| Formula | Case | Theory | Remark | C_Q (e²qQ/h) of ²H [MHz] | η (EFG) |
|---|---|---|---|---|---|
| amorphous-phase InGaZnO<sub>4</sub> | H atom (neighbours Ga at 1.62 Å (which has 3 O), Ga at 1.88 Å (3 O); nearest O at 2.63 and 2.64 Å; H at 2.26 Å) at an O vacancy holding two H (charge 0; as two H on metals; the missing O was bonded to 2 Ga and 1 Zn; nearest metals Ga at 1.7 Å, Ga at 1.9 Å, Zn at 2.0 Å, Zn at 3.8 Å and In at 3.9 Å) | LAK on r²SCAN geometries | such values missed their lab check, which had only other elements; a learned potential made the glass | 0.075 | 0.24 |